Calculated properties

| Compound | System | Theory | Remark | W 4f7/2 core-level binding energy relative to E_F (calibrated against one experimental peak) [eV] | W 4f7/2 CLS relative to the substrate component [eV] |
|---|---|---|---|---|---|
| W(110) surface with a 1/2 ML (2×1) oxygen overlayer in threefold sites | surface W atom (bonded to 2 O and 10 W, and to C of the adsorbate; 1.1 Å below the adsorbate-free surface's top heavy atom) beside the adsorbed product of the step ZnEt2 → ZnEt* + Et*, coverage 0.88 per nm² | RPBE ΔSCF on r2SCAN+rVV10 geometries | its lab check passed, but had no case like this; the product may have lower forms | 31.85 | 0.46 |